Simulation summary

formula  case  functional  remark  pre-reaction complex (PRC) formation energy from the free gas molecule and the empty glass host [eV]
borophosphosilicate glass with three B and two P to 14 Si (modelled as Si28B6P4O75)  reaction P=O + H2 → P(H)-OH of one molecule with one P=O bond, at one 1.46 Å bond picked as typical, with the attacked P bonded to 4 O, and the double bond's O to 1 P  PBE0-D3(BJ) on r2SCAN+rVV10 geometries  not checked against measurements; the glass is a bond-switching model  -0.12
non-crystalline GeSe  reaction Ge-Se + HF → Ge-F + H-Se of one molecule with one Ge-Se bond, at one Ge–Se bond taken as typical, 2.4 Å long and at 96° to the leaving atom's other bond, attacked Ge coordinated to 2 Se and 2 Ge, leaving Se to 2 Ge  rev-vdW-DF2 on r2SCAN+rVV10 geometries  not checked against measurements; a learned potential made the glass  -0.29